Crystal	Space group	Method	ΔE<sub>mix</sub> vs. P-42m LiCu<sub>2</sub>TaSe<sub>4</sub> and P-42m LiCu<sub>2</sub>TaS<sub>4</sub> [meV atom⁻¹]
LiCu2TaSe2S2	P2	HSE06 hybrid DFT	-2.877